## rutile-type ZrO2, (001) facet, 4.9 Å thick film
LAK results
electron affinity: 1.92 eV
observed: ZrO2 (phase not stated): electron affinity = 2.4 eV

## rutile GeO2 (P42/mnm), (100) surface, 11.2 Å film
PBE results
electron affinity: 6.57 eV